{"compound": "Sr2Pd", "space_group": "Pnma", "system": "(001) surface, 19.3 Å film", "method": "DFT-LDA", "DOS within ~0.4 eV of EF [states/eV per atom]": 0.499}
{"compound": "NbPd14Ag", "space_group": "P4/mmm", "system": "Zn substituting for Pd (site 1 of 5), 1 in 28", "method": "DFT (PBEsol)", "DOS within ~0.4 eV of EF [states/eV per atom]": 1.026}
{"compound": "Al2C2Ti3W", "space_group": "P3m1", "system": "W_Al[0] defect (next to 6 Al and 6 Ti), calculated in a cell of 32 atoms", "method": "DFT-LDA", "DOS within ~0.4 eV of EF [states/eV per atom]": 0.508}
{"compound": "IrPd3As8", "space_group": "R-3", "method": "DFT (PBEsol)", "DOS within ~0.4 eV of EF [states/eV per atom]": 0.318}
{"compound": "Nb2W2Ge3Si5", "space_group": "Pmm2", "system": "Sb substituting for Ge (site 2 of 3), 1 in 6", "method": "vdW-DF-cx", "DOS within ~0.4 eV of EF [states/eV per atom]": 0.276}
{"compound": "Rh3Zn2Zr", "space_group": "P-3m1", "system": "vanadium-on-zirconium substitution, site fraction 1/6", "method": "mTASK", "DOS within ~0.4 eV of EF [states/eV per atom]": 0.339}
{"compound": "pyrochlore Lu2O7Ru2", "method": "DFT (r2SCAN)", "DOS within ~0.4 eV of EF [states/eV per atom]": 0.226, "near-EF spin polarization [%]": -96.34, "largest local magnetic moment (spin contribution) [μ_B]": 1.361}
{"compound": "ZrTaIr2", "space_group": "P4/mmm", "system": "Ru substituting for Ir, 1 in 16", "method": "vdW-DF2", "DOS within ~0.4 eV of EF [states/eV per atom]": 0.755}
{"compound": "HfTa7C8", "space_group": "P2/m", "system": "neutral Hf-on-Ta antisite (site 2 of 5), 32-atom cell", "method": "DFT (r2SCAN)", "DOS within ~0.4 eV of EF [states/eV per atom]": 0.284}
{"compound": "CoFe3Nb2", "space_group": "R-3m", "system": "Ni_Fe defect, site fraction 1/12", "method": "DFT (r2SCAN)", "DOS within ~0.4 eV of EF [states/eV per atom]": 1.006, "near-EF spin polarization [%]": 8.93, "largest local magnetic moment (spin contribution) [μ_B]": 2.620}
{"compound": "As2BiSb", "space_group": "Pm", "system": "Bi_Sb[0] defect, calculated in a cell of 32 atoms", "method": "DFT (r2SCAN)", "DOS within ~0.4 eV of EF [states/eV per atom]": 0.122}
{"compound": "Pd3Se2Tl2", "space_group": "R-3m", "system": "P_Se defect, site fraction 1/8", "method": "LAK", "DOS within ~0.4 eV of EF [states/eV per atom]": 0.462}
{"compound": "A15 Mo3Sn", "space_group": "Pm-3n", "system": "Lu substituting for Sn, 1 in 8", "method": "hybrid DFT (HSE06)", "DOS within ~0.4 eV of EF [states/eV per atom]": 0.454}
{"compound": "Sn5Te6", "space_group": "C2/m", "system": "P_Te defect (site 1 of 3), site fraction 1/18", "method": "HISS", "DOS within ~0.4 eV of EF [states/eV per atom]": 0.438}
{"compound": "Cr2Nb2TiV2", "space_group": "C2/m", "method": "DFT (r2SCAN)", "DOS within ~0.4 eV of EF [states/eV per atom]": 1.083, "formation energy referenced to the C2/m phases of Ti3Nb2Cr2 and V3Nb2Cr2 [meV per atom]": -10.93}
{"compound": "RhPtCu2", "space_group": "P4/mmm", "system": "neutral Rh vacancy, 32-atom cell", "method": "HSE12s", "DOS within ~0.4 eV of EF [states/eV per atom]": 0.722}